First-principles data

crystal  space group  case  method  remark  surface formation energy [J/m2]
rhombohedral CoNi3(10-10)  R-3m, No. 166  slab thickness = 4.9 Å  PBEsol  -  2.76
orthorhombic Ga3Al2P4Sb(010)  Imm2, No. 44  slab thickness = 4.0 Å  r2SCAN  -  0.67
hexagonal Mg2CuAl(11-20)  P63/mmc, No. 194  slab thickness = 10.9 Å  PET-OMat-S (machine-learned potential)  -  0.88
monoclinic InGeTe3(010)  P21/m, No. 11  slab thickness = 4.2 Å  WC  doubtful: it includes the strain energy of another functional's geometry  0.33
tetragonal NbPd7(100)  I4/mmm, No. 139  slab thickness = 7.8 Å  PET-MAD-S 1.6 (machine-learned potential)  -  1.91
Ni2AuCuSn4  P-3m1  (10-10) surface, 3.5 Å film  AM05  doubtful: it includes the strain energy of another functional's geometry  1.08
Fe2Co2PtNi  P-3m1  (11-20) surface, 8.1 Å film  PBEsol  -  2.39
tetragonal V7Cr(100)  I4/mmm, No. 139  slab thickness = 10.4 Å  HSE06  doubtful: it includes the strain energy of another functional's geometry  2.74
C40 CrSi2  P6222  (0001) surface, 8.4 Å film  rSCAN  doubtful: it includes the strain energy of another functional's geometry  1.98
trigonal Fr2ThI6(10-10)  P-3m1, No. 164  slab thickness = 21.8 Å  rev-vdW-DF2  doubtful: it includes the strain energy of another functional's geometry  0.13
HfPdAgAl  F-43m  (110) surface, 9.1 Å film  PET-OMAD-S (machine-learned potential)  -  1.43
Sr4S3  R-3m  (10-11) surface, 10.9 Å film  rev-vdW-DF2  doubtful: it includes the strain energy of another functional's geometry  0.94
hexagonal HfTaB4(11-20)  P6/mmm, No. 191  slab thickness = 4.7 Å  HSE12s+SOC  doubtful: it includes the strain energy of another functional's geometry  3.37
tetragonal NiAu4Cu5(110)  P4/mmm, No. 123  slab thickness = 7.9 Å  EAM (force field)  -  1.37
Cs2BaI4  C2/m  (010) surface, 10.2 Å film  r2SCAN+D4  doubtful: it includes the strain energy of another functional's geometry  0.23
trigonal TaMoN2(10-10)  P-3m1, No. 164  slab thickness = 12.4 Å  PBEsol  -  2.32